DFT results

A (110) film of CaY2Ru (about 10 Å thick (on the ordered crystal's own axes)) was studied in LDA, where its WF equals 3.29 eV.
Si substituting for As (Si_As) in Ga₂Al₂AsSb₃ (C2, #5) (1 in every 4 substituted) was studied in r²SCAN, where its cell parameter a equals 13.52 Å, its lattice parameter b equals 6.018 Å, its c-axis length equals 6.019 Å, its average distance from the impurity site to the 4 nearest atoms equals 2.433 Å and its relative change in volume per atom equals -0.139 %.
Within r²SCAN, Ba2CaTcO6 (I4/m) is found to have an average DOS within approximately ±0.4 eV of the Fermi level of 0.533 states/eV per atom.
LaAlSiO₅ (C2/c, #15) was studied in OFR2 (remark: doubtful), where its hole effective mass (harmonic mean over directions) equals 3.076 m₀.
Within r²SCAN, the (0 1 0) surface of Sn₂Si₅C (Cm, #8) (d_slab = 5.8 Å) is found to have a WF of 4.82 eV.
Within PET-OMat-S (machine-learned potential), CdPbAsP (Cc, #9) is found to have a softest optical mode frequency at q = 0 (negative if unstable) of 41.13 1/cm.
A neutral Ta vacancy (V_Ta) in TaWMo₂N₄ (P-3m1, #164) (32-atom cell, μi = μi(pure element)) was studied in rMS-RPBEl (remark: doubtful: it includes the strain energy of another functional's geometry), where its energy of formation equals 0.54 eV.
Within r²SCAN, Ba substituting for Ra (Ba_Ra) in RaZnPF (P4/nmm, #129) (dopant: Ba, 25%) is found to have a theoretical largest spacing between adjacent energy levels near the Fermi level of 0.633 eV and a theoretical energy gap between occupied and unoccupied states of 0.633 eV.
Within r²SCAN, Nb₆Mn₇ (R-3m, #166) is found to have an elastic stiffness c33 of 355.6 GPa, an elastic stiffness c44 of 59.10 GPa, a Poisson's ratio (Voigt–Reuss–Hill average) of 0.369, a vL (polycrystal) of 6.191 km/s, a speed of sound (shear waves, polycrystal) of 2.822 km/s and a Debye temperature from elastic wave velocities of 393.6 K.
Within LDA, β-dichromium nitride (P-31m, #162) is found to have an average DOS within approximately ±0.4 eV of the Fermi level of 1.056 states/eV per atom.
Be₄SeO₇ (R3, #146) was studied in GGA-PBEsol, where its formation enthalpy equals -1.27 eV/atom.
Within GGA-PBEsol, Zr₄NiS₈ (C2/m, #12) is found to have a cell parameter a of 11.34 Å, a lattice parameter b of 7.141 Å, a c-axis length of 8.356 Å, a mass density of 4.530 g/cm³, a mean nearest-neighbour (NN) spacing of 2.450 Å and a β (conventional cell) of 132.6 deg.
Within BEEF-vdW, a neutral O vacancy (V_O) in NpOS (P4/nmm, #129) (24-atom cell, μi = μi(pure element)) is found to have an energy of formation of 3.64 eV.
The (0 1 0) surface of La₅IrGa₂ (Pbam, #55) (d_slab = 18.1 Å) was studied in r2SCAN+SOC, where its average DOS within approximately ±0.2 eV of the Fermi level equals 0.987 states/eV per atom.
Within LDA, a thin film exposing the (001) face of Sc₃Se (approximately 8 Å thick) is found to have an average DOS within approximately ±0.2 eV of the Fermi level of 1.281 states/eV per atom.
The (1 0 1) surface of Cs₂TeCl₄I₂ (I4/mmm, #139) (d_slab = 6.3 Å) was studied in r2SCAN+D3(BJ)-ATM, where its electron affinity (EA) equals 3.54 eV.